GeS₂ (P4₂/nmc) by HSE06+D3 => calculated energy gap 2.35 eV; vs experiment: GeS2 (phase not stated): band gap = 3.4 eV
1:2 ordered perovskite Ba₃CaNb₂O₉ by r2SCANh => calculated energy gap 4.17 eV